Simulation summary

| Crystal | Space group | Case | Functional | Remark | Result |
|---|---|---|---|---|---|
| WGeSi | Cmcm | -1% biaxial strain in the (010) plane | RPBE | doubtful | mean density of states in a window of roughly ±0.2 eV centred on E$_{F}$ 0.178 states/eV per atom |
| FeMoSi2 | P21 | - | DFT (PBEsol) | - | cell length a 4.653 Å; unit cell dimension b 4.622 Å; unit-cell parameter c 4.681 Å; density 6.861 g/cm³; average nearest-neighbor distance 2.330 Å; conventional unit cell angle β 91.16 degrees |